We ran r2SCAN on Pb substituting for In in indium copper hafnium selenide InCuHfSe₃ (Cmcm) (1 in 6) and found that its substitution energy E_sub is 0.68 eV.
We ran optB88-vdW on Hf2NbTe6 (C2/m) and found that its V/N is 31.3 Å^3/atom.
When a neutral C vacancy (site 3 of 4) in ZrTa5C6 (P2/m) (24-atom cell) is calculated with MVS, the density of states N(E) averaged over approximately EF ± 0.4 eV is 0.308 states/eV per atom.
When neutral antisite Y on the Pd sublattice in YPd₂Al intermetallic (P6₃/mmc) (32-atom cell, from the pure elements) is calculated with LDA (remark: doubtful: it includes the strain energy of another functional's geometry), the defect formation enthalpy ΔHf is 2.20 eV.
We ran LDA on Cr substituting for Mo (site 2 of 2) in TiMoC (R3m) (1 in 8) (remark: doubtful: it includes the strain energy of another functional's geometry) and found that its substitution energy E_sub is 0.38 eV.
When Bi substituting for Sb in Sr₄SbTe₃ (Pm3̄m) (1 in 4) is calculated with HSE06, the substitution energy E_sub is 0.21 eV.
We ran r2SCAN on Nb2Ta3Al (R-3m) and found that its density of states N(E) averaged over approximately EF ± 0.4 eV is 0.889 states/eV per atom.
We ran HSE06 on neutral antisite vanadium on the Ni sublattice (next to 2 Ni, 4 V and 6 Zr) in ZrVNi intermetallic (Amm2) (36-atom cell) and found that its density of states N(E) averaged over approximately EF ± 0.4 eV is 0.795 states/eV per atom.
When the (112̄0) surface plane of Co₂AgAl intermetallic (P3m1) (8.1 Å film) is calculated with HSE06, the net magnetization is 0.96 μB/atom.
When the (101̄0) surface plane of CaHgSn intermetallic (P6₃mc) (8.3 Å film) is calculated with r2SCAN+SOC, the density of states N(E) averaged over approximately EF ± 0.2 eV is 0.536 states/eV per atom.
We ran HSE06 on the barium sulfide BaS (P6₃/mmc) and found that its computed E_gap is 2.85 eV. Experimentally, BaS (rock salt, Fm-3m) has a band gap of 3.8 eV (indirect).
We ran HSE06 on Au substituting for Zn (11-fold site) in LaPt₄Zn₆ intermetallic (P6̄m2) (1 in 18) and found that its density of states N(E) averaged over approximately EF ± 0.4 eV is 0.314 states/eV per atom.